formula	symmetry	theory	mixing energy relative to ScSCl and ScSeCl in the Pmmn structure [meV atom⁻¹]
Sc4Se3SCl4	Fmm2	r2SCAN+rVV10	3.563